DFT results

Within HSE, Ti$_{\mathrm{i}}$ in GaAs (charge +1, spin 3/2, about Td symmetry, nucleus: As with 4 Ga at 2.46 to 2.53 Å and 1 Ti at 2.85 Å, 2.85 Å from the atom with the most spin, mean of 6 alike) (remark: the isotropic part lacks core polarization; in a test radical the isotropic part was over 25% off the all-electron value) is found to have a principal ⁷⁵As hyperfine value (smallest in size) of -10.4 MHz, a principal ⁷⁵As hyperfine value (middle in size) of -13.4 MHz and a principal ⁷⁵As hyperfine value (largest in size) of 13.9 MHz.
Within HSE, a nearest-neighbor As$_{\mathrm{C}}$–N$_{\mathrm{C}}$ pair in cubic diamond (C) (charge +1, spin 1/2, about Cs symmetry, nucleus: As with 1 N at 1.71 Å and 3 C at 1.77 to 1.78 Å, part of the defect, 2.71 Å from the atom with the most spin) (remark: the isotropic part lacks core polarization; in a test radical the isotropic part was over 25% off the all-electron value) is found to have a principal ⁷⁵As hyperfine value (smallest in size) of 1.02 MHz, a principal ⁷⁵As hyperfine value (middle in size) of -1.54 MHz and a principal ⁷⁵As hyperfine value (largest in size) of -4.45 MHz.